Calculated properties

| crystal | system | functional | remark | result |
|---|---|---|---|---|
| gaseous MoCl4(OtBu) | name: (tert-butoxo)tetrachloromolybdenum | binary-encounter-Bethe (BEB) theory on G0W0 levels//ωB97X-D3(BJ) | not checked against measurements | total ionisation cross section σ_ion for 10 eV electrons 0.0647 Å²; total ionisation cross section σ_ion for 12 eV electrons 0.969 Å²; total ionisation cross section σ_ion for 15 eV electrons 4.52 Å²; total ionisation cross section σ_ion for 20 eV electrons 11.9 Å²; total ionisation cross section σ_ion for 30 eV electrons 22.1 Å²; total ionisation cross section σ_ion for 50 eV electrons 30.1 Å² |
| gaseous GaMe3(OMe2) | name: (dimethyl ether)trimethylgallium | binary-encounter-Bethe (BEB) theory on G0W0 levels//ωB97X-D3(BJ) | not checked against measurements | total ionisation cross section σ_ion for 10 eV electrons 0.252 Å²; total ionisation cross section σ_ion for 12 eV electrons 0.904 Å²; total ionisation cross section σ_ion for 15 eV electrons 2.98 Å²; total ionisation cross section σ_ion for 20 eV electrons 7.65 Å²; total ionisation cross section σ_ion for 30 eV electrons 14.5 Å²; total ionisation cross section σ_ion for 50 eV electrons 20.0 Å² |
| gaseous LaOBr | name: bromooxolanthanum | binary-encounter-Bethe (BEB) theory on G0W0 levels//ωB97X-D3(BJ) | not checked against measurements | total ionisation cross section σ_ion for 10 eV electrons 0.272 Å²; total ionisation cross section σ_ion for 12 eV electrons 1.88 Å²; total ionisation cross section σ_ion for 15 eV electrons 4.15 Å²; total ionisation cross section σ_ion for 20 eV electrons 6.89 Å²; total ionisation cross section σ_ion for 30 eV electrons 10.2 Å²; total ionisation cross section σ_ion for 50 eV electrons 12.6 Å² |
| gaseous Cu(NH2)(acac) | name: (acetylacetonato)(amido)copper | binary-encounter-Bethe (BEB) theory on G0W0 levels//ωB97X-D3(BJ) | not checked against measurements | total ionisation cross section σ_ion for 10 eV electrons 0.305 Å²; total ionisation cross section σ_ion for 12 eV electrons 1.10 Å²; total ionisation cross section σ_ion for 15 eV electrons 2.81 Å²; total ionisation cross section σ_ion for 20 eV electrons 6.94 Å²; total ionisation cross section σ_ion for 30 eV electrons 13.3 Å²; total ionisation cross section σ_ion for 50 eV electrons 19.3 Å² |
| gaseous RuCl(OH) | name: chloro(hydroxo)ruthenium | binary-encounter-Bethe (BEB) theory on G0W0 levels//ωB97X-D3(BJ) | not checked against measurements | total ionisation cross section σ_ion for 10 eV electrons 0.0268 Å²; total ionisation cross section σ_ion for 12 eV electrons 0.496 Å²; total ionisation cross section σ_ion for 15 eV electrons 2.12 Å²; total ionisation cross section σ_ion for 20 eV electrons 4.69 Å²; total ionisation cross section σ_ion for 30 eV electrons 8.01 Å²; total ionisation cross section σ_ion for 50 eV electrons 10.7 Å² |
| gaseous GaEt2Cl | name: chlorodiethylgallium | binary-encounter-Bethe (BEB) theory on G0W0 levels//ωB97X-D3(BJ) | not checked against measurements | total ionisation cross section σ_ion for 10 eV electrons 0.0400 Å²; total ionisation cross section σ_ion for 12 eV electrons 0.572 Å²; total ionisation cross section σ_ion for 15 eV electrons 2.66 Å²; total ionisation cross section σ_ion for 20 eV electrons 7.12 Å²; total ionisation cross section σ_ion for 30 eV electrons 13.2 Å²; total ionisation cross section σ_ion for 50 eV electrons 17.9 Å² |
| gaseous GaMe2(OtBu) | name: (tert-butoxo)dimethylgallium | binary-encounter-Bethe (BEB) theory on G0W0 levels//ωB97X-D3(BJ) | not checked against measurements | total ionisation cross section σ_ion for 10 eV electrons 0.0590 Å²; total ionisation cross section σ_ion for 12 eV electrons 0.644 Å²; total ionisation cross section σ_ion for 15 eV electrons 2.76 Å²; total ionisation cross section σ_ion for 20 eV electrons 8.02 Å²; total ionisation cross section σ_ion for 30 eV electrons 15.5 Å²; total ionisation cross section σ_ion for 50 eV electrons 21.6 Å² |
| gaseous SbCl2(NMe2) | name: dichloro(dimethylamido)antimony | binary-encounter-Bethe (BEB) theory on G0W0 levels//ωB97X-D3(BJ) | not checked against measurements | total ionisation cross section σ_ion for 10 eV electrons 0.118 Å²; total ionisation cross section σ_ion for 12 eV electrons 0.830 Å²; total ionisation cross section σ_ion for 15 eV electrons 3.28 Å²; total ionisation cross section σ_ion for 20 eV electrons 7.93 Å²; total ionisation cross section σ_ion for 30 eV electrons 14.3 Å²; total ionisation cross section σ_ion for 50 eV electrons 19.0 Å² |
| gaseous Si(nPr)Cl2 | name: dichloro(propyl)silicon | binary-encounter-Bethe (BEB) theory on G0W0 levels//ωB97X-D3(BJ) | not checked against measurements | total ionisation cross section σ_ion for 10 eV electrons 0.170 Å²; total ionisation cross section σ_ion for 12 eV electrons 0.487 Å²; total ionisation cross section σ_ion for 15 eV electrons 2.59 Å²; total ionisation cross section σ_ion for 20 eV electrons 7.13 Å²; total ionisation cross section σ_ion for 30 eV electrons 13.4 Å²; total ionisation cross section σ_ion for 50 eV electrons 18.1 Å² |
| gaseous VO(OH)2 | name: dihydroxooxovanadium | binary-encounter-Bethe (BEB) theory on Hartree-Fock orbitals with an ωB97M-V threshold | not checked against measurements; its ionization threshold is unsure | total ionisation cross section σ_ion for 10 eV electrons 0.0252 Å²; total ionisation cross section σ_ion for 12 eV electrons 0.105 Å²; total ionisation cross section σ_ion for 15 eV electrons 0.434 Å²; total ionisation cross section σ_ion for 20 eV electrons 1.80 Å² |
| gaseous AsH2(NHtBu) | name: (tert-butylamino)arsine | binary-encounter-Bethe (BEB) theory on Hartree-Fock orbitals with an ωB97M-V threshold | not checked against measurements | total ionisation cross section σ_ion for 10 eV electrons 0.251 Å² |
| gaseous Ir(hfac)(CO)2 | name: dicarbonyl(hexafluoroacetylacetonato)iridium | binary-encounter-Bethe (BEB) theory on G0W0 levels//ωB97X-D3(BJ) | not checked against measurements | total ionisation cross section σ_ion for 10 eV electrons 0.208 Å²; total ionisation cross section σ_ion for 12 eV electrons 1.11 Å²; total ionisation cross section σ_ion for 15 eV electrons 2.77 Å²; total ionisation cross section σ_ion for 20 eV electrons 7.12 Å²; total ionisation cross section σ_ion for 30 eV electrons 16.0 Å²; total ionisation cross section σ_ion for 50 eV electrons 25.2 Å² |